First-principles data

rock-salt calcium monosulfide (space group Fm-3m, No. 225) by PBE0 -> band gap by PBE0 4.11 eV [experiment: band gap = 4.43 eV (NaCl structure, 2 K, indirect, X-Gamma)]
tetragonal Zr3GeO8 (space group I-42m, No. 121) by PBE0 -> band gap by PBE0 6.49 eV